Ac2Mn2O3Se2 (I4/mmm)
functional: HSE
calculated least direct gap: 3.16 eV
calculated band gap with spin-orbit coupling: 2.68 eV

monoclinic Cu2F6Pb (C2/m, no. 12)
functional: HSE
calculated least direct gap: 4.41 eV
calculated band gap with spin-orbit coupling: 4.35 eV

Bi2PdO4 (P4/ncc)
functional: HSE
calculated least direct gap: 2.11 eV
calculated band gap with spin-orbit coupling: 1.43 eV
calculated least direct gap with spin-orbit coupling: 2.06 eV

K2PmScSe4 (P2/m)
functional: r²SCAN+rVV10
remark: 4f levels left out
calculated least direct gap: 1.85 eV